Simulation summary

Task: estimate the the RPA on formation and cohesion (on PBEsol's orbitals) result for Ti$_2$GeC MAX phase [No. 194].
Answer: cohesive energy by the RPA 5.68 eV per atom

Q: What does the RPA on formation and cohesion (on PBEsol's orbitals) give for orthorhombic BiAuNa$_2$ [No. 63]?
A: The cohesive energy by the RPA is 2.35 eV per atom and the formation energy by the RPA is -0.41 eV per atom.

Q: What does the RPA on formation and cohesion (on PBEsol's orbitals) give for tetragonal AgSr$_2$LiN$_2$ [No. 136]?
A: The cohesive energy by the RPA is 3.27 eV per atom and the formation energy by the RPA is -0.47 eV per atom.

Task: estimate the the RPA on formation and cohesion (on PBEsol's orbitals) result for monoclinic Ca$_2$PF [No. 14].
Answer: cohesive energy by the RPA 4.05 eV per atom and formation energy by the RPA -2.31 eV per atom